DFT results

YBO2Se in Cmc21 / r2SCAN+rVV10 / ρ: 3.65 g/cm^3 / formation energy with respect to competing phases: 23 meV per atom / cohesive energy of the solid: 6.53 eV/atom
Ag4CuBr5 in R3m, rhombohedral / r2SCAN / ρ: 5.22 g/cm^3 / formation energy with respect to competing phases: 47 meV per atom / cohesive energy of the solid: 2.60 eV/atom
BaS2 in C2/c, monoclinic / rev-vdW-DF2 / ρ: 3.84 g/cm^3 / formation energy with respect to competing phases: 4 meV per atom; vs experiment: density = 3.84 g/cm³ (YbS2 type, single crystal, X-ray density, X-ray diffraction)
Cr2Mn3Ga in P4/mmm / r2SCAN / ρ: 6.52 g/cm^3 / formation energy with respect to competing phases: 57 meV per atom / cohesive energy of the solid: 3.31 eV/atom / electronic DOS g(EF): 0.63 per eV per atom
CoNi7 in Fm-3m / r2SCAN / ρ: 9.23 g/cm^3 / formation energy with respect to competing phases: 11 meV per atom / cohesive energy of the solid: 4.66 eV/atom / electronic DOS g(EF): 1.00 per eV per atom
Ba2InO in Cmcm, orthorhombic / r2SCAN+rVV10 / ρ: 5.86 g/cm^3 / formation energy with respect to competing phases: 96 meV per atom / cohesive energy of the solid: 4.10 eV/atom / electronic DOS g(EF): 0.31 per eV per atom
Ca6Al7O16F in I-42d, tetragonal / r2SCAN / ρ: 2.74 g/cm^3 / formation energy with respect to competing phases: -5 meV per atom / cohesive energy of the solid: 6.17 eV/atom; vs experiment: Ca6Al7O16F (I-43d): density = 2732 kg/m³ (X-ray density)
Zn2SnS4 in I-42m, tetragonal / r2SCAN / ρ: 3.98 g/cm^3 / formation energy with respect to competing phases: 42 meV per atom / cohesive energy of the solid: 3.28 eV/atom